DFT results

alpha-Mg2V2O7 (P21/c), Si on V's site, site 4e at 0.19 0.02 0.81, in the growth that favours it most; r2SCAN with HSE06 band edges (remark: further charges may be stable); ΔH_f (E_F = E_VBM + E_g/2) 1.24 eV
baddeleyite-type niobium oxynitride, O-on-N antisite defect (O(N)), chemical potentials set by the host's decomposition products; r2SCAN with HSE06 band edges (remark: further charges may be stable); ΔH_f (E_F = E_VBM + E_g/2) -1.06 eV
CuAu-ordered Ga2AsP (P-4m2, tetragonal), substitutional Mn impurity at the Ga site (Mn(Ga)), growth conditions giving the lowest defect formation energy; r2SCAN with HSE06 band edges; ΔH_f (E_F = E_VBM + E_g/2) 0.53 eV
AgGa3As2Se2 (P-4m2, tetragonal), substitutional Mn impurity at the Ga site (Mn(Ga)), 2f position, fractional coordinates 0.5, 0.5, 0.26, optimal growth conditions for forming this defect; r2SCAN with HSE06 band edges; ΔH_f (E_F = E_VBM + E_g/2) 0.63 eV
BaPd(SO4)2 (C2/m, monoclinic), substitutional La impurity at the Ba site (La(Ba)), growth conditions giving the lowest defect formation energy; r2SCAN with HSE06 band edges (remark: further charges may be stable); ΔH_f (E_F = E_VBM + E_g/2) 0.84 eV
Hf3TiO8 (I-42m, tetragonal), substitutional N impurity at the O site (N(O)), Wyckoff 8i, x = 0.22, y = 0.22, z = 0.41, growth conditions giving the defect its lowest formation energy; r2SCAN with HSE06 band edges (remark: further charges may be stable); ΔH_f (E_F = E_VBM + E_g/2) 1.96 eV
zinc hexafluorostannate (R-3, rhombohedral), substitutional Al impurity at the Sn site (Al(Sn)), growth conditions giving the lowest defect formation energy; r2SCAN with HSE06 band edges (remark: further charges may be stable); ΔH_f (E_F = E_VBM + E_g/2) 0.69 eV
HfO2 (Pca21), B on Hf's site, in the growth that favours it most; r2SCAN with HSE06 band edges; ΔH_f (E_F = E_VBM + E_g/2) 1.25 eV
SrZr(PO4)2 (P-1), Sr on Zr's site, in the growth that favours it most; r2SCAN with HSE06 band edges (remark: further charges may be stable); ΔH_f (E_F = E_VBM + E_g/2) 0.94 eV
Mg2HfO4 (C2/m, monoclinic), Hf-on-Mg antisite defect (Hf(Mg)), growth conditions giving the lowest defect formation energy; r2SCAN with HSE06 band edges (remark: further charges may be stable); ΔH_f (E_F = E_VBM + E_g/2) -2.34 eV
calcium metavanadate (C2/m, monoclinic), substitutional La impurity at the Ca site (La(Ca)), growth conditions giving the lowest defect formation energy; r2SCAN with HSE06 band edges (remark: further charges may be stable); ΔH_f (E_F = E_VBM + E_g/2) -0.11 eV
Mg3Nb2O8 (Cmce, orthorhombic), substitutional W impurity at the Nb site (W(Nb)), growth conditions giving the lowest defect formation energy; r2SCAN with HSE06 band edges; ΔH_f (E_F = E_VBM + E_g/2) -0.29 eV